Calculated properties

| Crystal | Symmetry | Method | Remark | Highest zone-center phonon frequency [cm⁻¹] |
|---|---|---|---|---|
| Sr2AlTaN4 | I-4, No. 82 | HSE | without LO-TO splitting | 891 |
| Cu2ZnTiS4 | P-42m, No. 111 | HSEsol | without LO-TO splitting | 444 |
| Cs2Sn5Si3B16N16F24 | P1, No. 1 | HSE | without LO-TO splitting | 1547 |
| PbNb2O6 | Pbcn | HSE | without LO-TO splitting | 889 |
| KLuMo2O8 | Pbcn, No. 60 | r²SCAN | without LO-TO splitting | 972 |
| Rb2PtF6 | P-3m1, No. 164 | r2SCAN0 | without LO-TO splitting | 623 |
| Sm4Si2O7Te3 | I41/amd, No. 141 | r2SCANh | without LO-TO splitting | 978 |
| Al2TaO4N | Pnma, No. 62 | r²SCAN | without LO-TO splitting | 953 |
| ZnTaNbO6 | P1, No. 1 | HSE | without LO-TO splitting | 822 |
| HoSnF7 | P21, No. 4 | r2SCAN0 | without LO-TO splitting | 667 |
| SrZrSeS2 | Pnma, No. 62 | r2SCANh | without LO-TO splitting | 391 |
| AcPSe3 | P21/m, No. 11 | r2SCANh | without LO-TO splitting | 385 |
| Tl2Ga4Te9 | P4/m | r²SCAN | without LO-TO splitting | 229 |
| BeZnP4 | P41, No. 76 | r2SCANh | without LO-TO splitting | 594 |
| La2Bi4O9 | C2, No. 5 | r2SCANh | without LO-TO splitting | 610 |
| Na2CuTiO4 | P-1, No. 2 | r2SCAN+U | without LO-TO splitting | 660 |
| TiWO5 | P-1 | r2SCANh | without LO-TO splitting | 990 |
| Ga4GeTe4 | I-4, No. 82 | r2SCANh | without LO-TO splitting | 272 |
| Na2W2O7 | Pnma, No. 62 | r²SCAN | without LO-TO splitting | 971 |
| Sc2(CN2)3 | R-3c, No. 167 | r²SCAN | without LO-TO splitting | 2279 |
| AlBN2 | I-42d, No. 122 | r²SCAN | without LO-TO splitting | 896 |
| Cs7Li4TlTa4O16 | P1, No. 1 | r2SCANh | without LO-TO splitting | 886 |
| Y3SbTe6 | C2/m, No. 12 | r2SCAN+rVV10 | without LO-TO splitting | 185 |
| CuTa3O8 | P-62m, No. 189 | r2SCANh | without LO-TO splitting | 871 |